Q: What does PBEsol on HSE06 geometries give for a pair made of a substitutional Ga impurity and a substitutional Se impurity in diamond cubic silicon (charge 0, spin 1/2, about C3v symmetry, nucleus: Si with 4 Si at 2.35 to 2.36 Å, 3.72 Å from the atom with the most spin, mean of 6 alike) (remark: probably depends on the cell's size; the isotropic part lacks core polarization)?
A: The isotropic ²⁹Si hyperfine coupling a is -13.1 MHz and the axial ²⁹Si hyperfine coupling b (A∥ = a + 2b) is -0.62 MHz.

Task: estimate the r2SCAN on HSE06 geometries result for C on Si's site next to N on C's site in 3C-SiC (space group F-43m) (3C polytype, charge 0, spin 1/2, about C3v symmetry, nucleus: Si with 4 C at 1.87 to 1.94 Å, 3.05 Å from the atom with the most spin, mean of 6 alike) (remark: the isotropic part lacks core polarization).
Answer: isotropic ²⁹Si hyperfine coupling a -13.5 MHz and axial ²⁹Si hyperfine coupling b (A∥ = a + 2b) -2.06 MHz

Q: What does DFT-HSE06 give for Re on Si's site in zinc-blende SiGe (space group F-43m) (an ordered alloy, charge +1, spin 1, about Td symmetry, nucleus: Si with 4 Ge at 2.40 Å, 7.85 Å from the atom with the most spin, mean of 12 alike) (remark: a mean over unlike nuclei or directions; the isotropic part lacks core polarization)?
A: The isotropic ²⁹Si hyperfine coupling a is -0.53 MHz and the axial ²⁹Si hyperfine coupling b (A∥ = a + 2b) is 0.09 MHz.